Computed values

a mean-field microkinetic model on r2SCAN+rVV10//rev-vdW-DF2 (worse than guessing on published processes) predicts that Mo thermal ALD on Mo(321) with Mo(N(CH$_{3}$)$_{2}$)4 as the precursor and O$_{3}$ as the co-reactant (doses: 10 Pa for 2 s then 100 Pa for 10 s, with 5 s purges) (remark: this model missed its lab check; every site acts as a step edge in the model; the model has no sink for the precursor's carbon, so any that stays limits growth; saturation is unsure, as dense layers rebuild the surface; no growth of Mo, with solid MoO2 favoured; that may be false, as this functional puts deposition too far uphill; not yet steady) has a net areal density of Mo atoms added per cycle at 200 °C of 0.00 atoms/nm².
a mean-field microkinetic model on r2SCAN+rVV10//rev-vdW-DF2 (worse than guessing on published processes) predicts that thermal atomic layer deposition of Mo$_{3}$Si from MoCl$_{5}$ followed by SiH$_{3}$Cl on the Si-terminated Mo$_{3}$Si(110) surface (doses: 10 Pa for 2 s then 100 Pa for 10 s, with 5 s purges) (remark: this model missed its lab check; some by-products' volatility is assumed; self-limited growth, off the film's composition; the amount may depend on the film's assumed reach) has a net areal density of Mo atoms added per cycle at 300 °C of 0.34 atoms/nm², a net areal density of Si atoms added per cycle at 300 °C of 0.68 atoms/nm², a net areal density of Mo atoms added per cycle at 400 °C of 3.2 atoms/nm² and a net areal density of Si atoms added per cycle at 400 °C of 6.4 atoms/nm².
a mean-field microkinetic model on r2SCAN+rVV10//rev-vdW-DF2 (worse than guessing on published processes) predicts that the MoSi$_{2}$ film grown by thermal ALD from successive MoF$_{5}$, SiH$_{4}$ and H$_{2}$ exposures, in that order, on Si-terminated tetragonal-phase MoSi$_{2}$(112) (doses: 10 Pa for 2 s then 100 Pa for 10 s then 100 Pa for 10 s, with 5 s purges) (remark: this model missed its lab check; growth from the precursor alone may be false; saturation is unsure, as dense layers rebuild the surface; self-limited growth; the amount may depend on the film's assumed reach; growth that counts as self-limited may still rise with the dose) has a net areal density of Mo atoms added per cycle at 300 °C of 2.5 atoms/nm², a net areal density of Si atoms added per cycle at 300 °C of 3.7 atoms/nm², a net areal density of Mo atoms added per cycle at 400 °C of 4.2 atoms/nm² and a net areal density of Si atoms added per cycle at 400 °C of 8.5 atoms/nm².